Simulation summary

Heusler Pd2ZrAl in #225 by vdW-DF-cx => heat of formation -0.82 eV atom⁻¹
anhydrous lithium hydroxide (LiOH) in #129 by MS2 => heat of formation -1.55 eV atom⁻¹ [measured: formation enthalpy = -487.5 kJ/mol, or -1.684 eV/atom (298 K, reaction-solution calorimetry)]
Ba3ThSe7 in #44 by PBE => heat of formation -1.66 eV atom⁻¹
skutterudite cobalt triantimonide by r2SCAN-L => heat of formation -0.15 eV atom⁻¹ [measured: formation enthalpy = -16 kcal/mol (single crystal, 298 K)]